CaLa2ZrO6 [#146]; DFT-PBEsol; average volume per atom: 14.7 Å³ per atom
double perovskite Sr2AlTaO6; SCAN+rVV10; average volume per atom: 11.7 Å³ per atom
Al3Ga2PAs4 [#44]; DFT-HSE06; average volume per atom: 22.4 Å³ per atom
La4Ga2Si3Ge3 [#5]; HISS; average volume per atom: 22.6 Å³ per atom